{"compound": "the reaction SiHOCH(CH2N(CH3)2)(CH3)* → dmap* + SiH* on Ni(111)", "system": "dmap: 1-dimethylamino-2-propoxide", "method": "optB88-vdW//rev-vdW-DF2", "remark": "the same calculation in rev-vdW-DF2 missed its lab check", "barrier height from the adsorbed reactant to the transition state [eV]": 0.91}